First-principles data

* isolated P atom on pristine Pnma-NiSi(010) (b < a, c): r²SCAN+rVV10 (remark: probably depends on the cell's size; the thin slab distorts; the surface is metastable, as it has a lower form) closest Si separation at the energetically most favourable adsorption site 2.20 Å, adatom height at the lowest-energy site, relative to the outermost atom of the clean surface 1.27 Å, QTAIM (Bader) charge at the minimum-energy site -1.09 e, adatom local spin magnetic moment, magnitude, by Hirshfeld analysis at the energetically most favorable site 0.00 μB